According to r2SCAN ΔSCF on HSE06 geometries, a Si atom (bonded to 2 O at 1.65 to 1.68 Å, 1 C at 1.88 Å and 1 Si at 2.37 Å; 1.5 Å from the defect's centre; 0.7 Å into the amorphous SiO2 from the interface) at an O vacancy (charge -2; 2.0 Å into the amorphous SiO2 from the interface) in a stack of SiO2 on 4H-SiC(11-20) (remark: atoms' shifts narrowly missed their lab check; one small model of the interface; its carriers may lie in a trap of the stack's own; the defect has rebonded away from its first site; the frozen core made Si's shifts 12% too large in test molecules) has a core-level Si 2p binding-energy shift (relative to the same atom without the defect) of -1.76 eV.